First-principles data

Sr₂LaSi₄ in Immm by r²SCAN → ρλ figure of merit along the worst transport axis 41.4 ×10⁻¹⁶ Ω m²
Li2LaInO4 in I-42m by r²SCAN → magnitude of the La quadrupole coupling constant 30.4 MHz, max. NQR freq. (La) 6.52 MHz, V_zz(In) 3.17 ×10²¹ V/m², asymmetry parameter η of the In EFG tensor 0.00, magnitude of the In quadrupole coupling constant 59.1 MHz, max. NQR freq. (In) 9.85 MHz
Rb₃LuP₂S₈ in P2₁ by r²SCAN+rVV10 → average atomic basin volume of rubidium from Bader analysis 27.5 Å3, average atomic basin volume of lutetium from Bader analysis 14.1 Å3, average atomic basin volume of phosphorus from Bader analysis 9.8 Å3, average atomic basin volume of sulfur from Bader analysis 30.7 Å3
Ti₄GaCN₂ in P6₃/mmc by r²SCAN → C 2p PDOS per atom integrated over occupied states 3.4, DOS-weighted average of E − E_F over occupied C 2p states -3.57 eV, N 2p PDOS per atom integrated over occupied states 4.1, DOS-weighted average of E − E_F over occupied N 2p states -5.32 eV